Computed values

## WMoMnB2 (tungsten molybdenum manganese boride) (Cmmm), biaxially strained by -2.25% in the (001) plane, cell otherwise fixed
PET-OMat-S (machine-learned potential) results
energy difference ΔE with respect to the unstrained lattice: 21.03 meV atom⁻¹
half-trace of the in-plane stress tensor (compression negative): -15.31 GPa